Task: estimate the DFT-r2SCAN result for Os2Si2Y [I4/mmm, tetragonal].
Answer: average Bader charge of Y 1.81 e, average Bader charge of Os -1.57 e and average Bader charge of Si 0.67 e

Q: What does DFT-r2SCAN give for La6CuIn5 [Cmmm]?
A: The average Bader charge of La is 1.21 e, the average Bader charge of Cu is -1.07 e and the average Bader charge of In is -1.24 e.

Task: estimate the r2SCAN+U+rVV10 result for AsCl6KNi [P312, trigonal].
Answer: average Bader charge of K 0.87 e, average Bader charge of Ni 1.19 e, average Bader charge of As 1.37 e and average Bader charge of Cl -0.57 e

Q: What does DFT-r2SCAN give for Bi2Te2O7 [C2/m]?
A: The average Bader charge of Bi is 1.96 e, the average Bader charge of Te is 2.40 e and the average Bader charge of O is -1.25 e.